First-principles data

[DFT-LDA] Y2ScInN4 (space group Cmme, no. 67) (remark: doubtful: it includes the strain energy of another functional's geometry): relative energy E_rel (reference: I-4m2 ordering) = -2.624 meV atom⁻¹
[PW91] GeSc2Te4 (space group Cmme, no. 67) (remark: doubtful: it includes the strain energy of another functional's geometry): relative energy E_rel (reference: I-4m2 ordering) = 7.910 meV atom⁻¹
[DFT-LDA] Ti3Pt3Ge2Si (space group C2221) (remark: doubtful: it includes the strain energy of another functional's geometry): relative energy E_rel (reference: I-4m2 ordering) = -1.390 meV atom⁻¹